First-principles data

Compound; Symmetry; Case; Theory; Remark; Result
Sr8RuMn3O16; I4/mmm; -; PBE+U; -; average volume per atom 13.8 Å^3/atom
trigonal ordered Ta₀.₃₇₅Nb₀.₆₂₅C; P3m1, #156; using the Ta₃Nb₅N₈ cell parameters; GGA-PBE; -; electronic density of states near the Fermi level (within about 0.4 eV) 0.698 states/eV per atom
monoclinic Fe₂CoPd₂Ni₃; C2/m, #12; +1.6% biaxial strain parallel to (010), zero out-of-plane strain; GGA-PBEsol; doubtful; average in-plane stress (σxx + σyy)/2 (tensile > 0) 7.531 GPa
orthorhombic NbTi₃C₄; Pmmm, #47; biaxially strained by -2.4% in the (001) plane; GGA-PBE; doubtful: the k-mesh, or the interpolation on it, may be too coarse; electronic density of states near the Fermi level (within about 0.2 eV) 0.242 states/eV per atom
rhombohedral Ge₂SiC; R3m, #160; -; GGA-PBEsol; -; calculated band gap 0.00 eV
Ni2AsBr; P-4m2; -; WC; -; formation energy 0.08 eV per atom
ZrS2; -; sheet, +2% biaxial strain in its plane; r²SCAN; -; VBM depth below vacuum 6.93 eV
orthorhombic NbMo₃S₈; Pmm2, #25; -; LDA; -; electronic density of states near the Fermi level (within about 0.4 eV) 0.239 states/eV per atom
monoclinic ZrWN; Cm, #8; -; PET-MAD-S 1.6 (machine-learned potential); -; formation energy -0.82 eV per atom
hexagonal NaNbS₂; P6₃/mmc, #194; +3% biaxial strain parallel to (10-10), zero out-of-plane strain; GGA-PBE; -; "nearest-neighbor distance averaged over all atoms 2.617 angstrom; minimum distance from S to its nearest neighbors 2.520 angstrom; maximum distance from S to its first-shell neighbors 2.544 angstrom"
hexagonal ordered W₀.₂₅Mo₀.₇₅N; P-6m2, #187; -; r²SCAN; -; formation energy -0.48 eV per atom
rhombohedral Al₅Ga₂N₇; R3m, #160; -; PET-OMat-S (machine-learned potential); without LO-TO splitting; highest optical phonon frequency at Γ 800 cm^-1